trigonal Zn5CdS3Se3 (P3m1, no. 156) was studied in HLE17, where its average electron effective mass equals 0.20 m₀.
tetragonal Cu2LiAsS4 (I-42m, no. 121) was studied in HSE06, where its computed minimum direct band gap equals 2.021 eV, its hole effective mass mh* harmonically averaged over directions equals 0.553 m₀, its Voigt–Reuss–Hill shear modulus equals 26.24 GPa, its E_VRH equals 68.26 GPa, its C11 equals 78.06 GPa and its C12 equals 42.12 GPa.
tetragonal Nb2Ti2C3 (I4/mmm, no. 139) was studied in PET-OMat-S (machine-learned potential), where its enthalpy of formation equals -0.67 eV atom⁻¹.
tetragonal ZnNiLa2C (P4/mmm, no. 123) was studied in HSE06, where its min. optical phonon freq. at Γ (imag. as negative) equals 34.42 cm^-1.
tetragonal BiVNbTi (I4/mmm, no. 139) ((100)-plane biaxial strain: +1%) was studied in PBEsol, where its min. optical phonon freq. at Γ (imag. as negative) equals 71.88 cm^-1.
trigonal ZrSn4S5Se5 (P3m1, no. 156) was studied in rVV10, where its cell volume per atom equals 25.1 Å^3/atom.
orthorhombic Hg4SSe2Te (Cmmm, no. 65) was studied in SevenNet-l3i5 (machine-learned potential), where its K0 equals 57 GPa.
trigonal InCaGeH (P3m1, no. 156) was studied in SevenNet-0 (machine-learned potential), where its min. optical phonon freq. at Γ (imag. as negative) equals 107.3 cm^-1.
La2Ni3Ge (R-3m) was studied in PET-OMat-S (machine-learned potential), where its C44 equals 10.96 GPa, its Hill-averaged Poisson ratio equals 0.400, its isotropic aggregate VP equals 3.702 km/s, its transverse wave speed cT in a polycrystalline solid equals 1.509 km/s and its Debye temperature ΘD from the average sound velocity equals 195.5 K.
tetragonal HgPb3S4 (P4/mmm, no. 123) was studied in r2SCAN, where its mass per unit volume equals 7.773 g/cm3, its mean distance to the closest neighbouring atom equals 2.806 Å, its a equals 4.183 Å, its c-axis length equals 11.60 Å and its mean bond length between the Hg site and its 6 nearest neighbours equals 2.879 Å.
tetragonal Ga2NiSe4 (P-42m, no. 111) was studied in PBEsol, where its min. optical phonon freq. at Γ (imag. as negative) equals 68.01 cm^-1.
Within PBEsol, orthorhombic AlPd2Ba (Pmmn, no. 59) (remark: without LO-TO splitting) is found to have an ω_max(Γ) of 317 cm^-1.
Within HSE06, tetragonal ZnIrCu2 (P4/mmm, no. 123) is found to have a cell volume per atom of 12.8 Å^3/atom.
Within PET-MAD-S 1.6 (machine-learned potential), rhombohedral Mg7Se2Te5 (R3m, no. 160) (remark: without LO-TO splitting) is found to have an ω_max(Γ) of 315 cm^-1.
tetragonal CoTa4P (I422, no. 97) was studied in PBEsol, where its min. optical phonon freq. at Γ (imag. as negative) equals 98.68 cm^-1.
Within r2SCAN-L, tetragonal Al3Ni2Nb (P4/mmm, no. 123) is found to have a density of states within about 0.4 eV of the Fermi energy of 0.434 states/eV per atom.
Within HSE06, tetragonal AuAg2AsSe4 (I-4, no. 82) (remark: doubtful) is found to have a computed minimum direct band gap of 0.206 eV.
cubic NiGe (Pm-3m, no. 221) was studied in r2SCAN+rVV10, where its density of states within about 0.4 eV of the Fermi energy equals 0.453 states/eV per atom.
Within HISS+SOC, HfTaIn4 (P4/mmm) is found to have a density of states within about 0.2 eV of the Fermi energy of 0.365 states/eV per atom.
monoclinic Au3Pt (C2/m, no. 12) ((001)-plane biaxial strain: -1.2%) was studied in SG4, where its density of states within about 0.2 eV of the Fermi energy equals 0.397 states/eV per atom, its mean carrier speed at the Fermi energy equals 7.825 10⁵ m/s, its strain energy equals 1.916 meV/atom and its mean biaxial stress (tension positive) equals -1.522 GPa.
Within r2SCAN+D3(BJ)-ATM, triclinic AuKSe2O8 (P-1, no. 2) (using the RbAuSe2O8 cell parameters) is found to have a computed bandgap of 2.34 eV.
Within r2SCAN+D3(BJ), monoclinic SnCdO3 (P2_1/m, no. 11) (uniaxial [010] strain of -2.25%, laterally clamped) is found to have a computed bandgap of 1.47 eV. Experiment gives unstrained SnCdO3 (perovskite) a band gap of 3.0 eV.
orthorhombic TiHf3C4 (Cmmm, no. 65) was studied in SOGGA, where its density of states within about 0.2 eV of the Fermi energy equals 0.147 states/eV per atom.
Within PBEsol, rhombohedral AlIn4N5 (R3m, no. 160) is found to have a C44 of 48.73 GPa, a Hill-averaged Poisson ratio of 0.324, a theoretical Vickers hardness (Hv, empirical model) of 8.722 GPa, an isotropic aggregate VP of 5.892 km/s, a transverse wave speed cT in a polycrystalline solid of 3.007 km/s and a Debye temperature ΘD from the average sound velocity of 411.7 K.
trigonal Te4As3PI4 (P3m1, no. 156) (uniaxial [1-100] strain of +2.4%, laterally clamped) was studied in rVV10, where its min. optical phonon freq. at Γ (imag. as negative) equals 55.03 cm^-1.
Within vdW-DF2, CaY2S3O (Cm) (remark: without LO-TO splitting) is found to have an ω_max(Γ) of 400 cm^-1.
triclinic VTaZnO6 (P1, no. 1) was studied in HLE16 (remark: doubtful), where its hole effective mass mh* harmonically averaged over directions equals 5.963 m₀.
cubic RuNbWTa (F-43m, no. 216) was studied in LDA, where its K0 equals 275 GPa.
Within B3PW91, rhombohedral Bi2BaNa4 (R-3m, no. 166) is found to have a computed bandgap of 0.90 eV.
monoclinic In3ZnAl2Pt3Ba3 (Cm, no. 8) was studied in PBEsol, where its enthalpy of formation equals -0.61 eV atom⁻¹.
Bi2Te3-type In2Te3 (+1.2% [0001] uniaxial strain) was studied in LDA, where its density of states within about 0.2 eV of the Fermi energy equals 0.368 states/eV per atom.
cubic Li2KSb (Fm-3m, no. 225) was studied in AK13, where its relative permittivity εr (electronic contribution, averaged over directions) equals 6.328, its mean long-wavelength refractive index equals 2.516 and its linear birefringence (e-ray index minus o-ray index) equals 0.000.